{"formula": "Bi3SbS3Te3", "sg": "R3m", "case": "+1% uniaxial strain along [1-100]", "xc": "PBE+D3(BJ)", "lattice constant a [Å]": 4.189, "lattice constant c [Å]": 57.20, "density [g/cm³]": 7.081, "mean distance to the nearest neighbour [Å]": 2.911, "shortest distance from Bi to its first shell of neighbours [Å]": 2.751, "longest distance from Bi to its first shell of neighbours [Å]": 3.218}
{"formula": "ZrMoN2", "sg": "P-6m2", "xc": "PET-MAD-S 1.6 (machine-learned potential)", "bulk modulus [GPa]": 246}
{"formula": "h-BN-type magnesia", "case": "(11-20)-plane biaxial strain: -2.4%", "xc": "PET-OMat-S (machine-learned potential)", "lowest optical phonon at the zone centre (negative if imaginary) [cm⁻¹]": 283.2}
{"formula": "Hf3ZrO8", "sg": "P-4m2", "xc": "DFT-PBEsol", "calculated band gap [eV]": 4.33}